{"formula": "HfWZr4Ti2N8", "sg": "I4/mmm", "xc": "r2SCAN meta-GGA", "remark": "doubtful: it includes the strain energy of another functional's geometry", "enthalpy of mixing ΔH_mix from the P4/mmm end members HfZr2TiN4 and WZr2TiN4 [meV atom⁻¹]": -22.48}